Computed values

We ran r²SCAN+rVV10 on SrBa2O3 [Immm, #71] and found that its ρ_calc is 5.79 g cm⁻³, its energy above the lowest-energy combination of other phases is 21 meV/atom and its atomization energy per atom is 5.37 eV/atom. When TaInO3 [R-3, #148] is calculated with r²SCAN+rVV10, averaged at 300 K, the average effective mass of holes is 0.42 m_0. When Rh3Lu [Pm-3m, #221] is calculated with DFT-r2SCAN, the magnetization M is 0.0 Bohr magnetons per atom. We ran DFT-r2SCAN on MgLi2Br4 [Pmn21, #31] and found that its max. k_t² is 6.9 %, its d_33,max is 16.5 pC/N, its highest longitudinal piezoelectric stress constant is 0.26 C m⁻², its max. clamped-film piezoelectric constant e31,f is 0.19 C m⁻², its maximum piezoelectric voltage constant g_33 is 355.0 mV m/N and its highest thin-film figure of merit for energy harvesting (e31,f²/ε) is 0.9 GPa.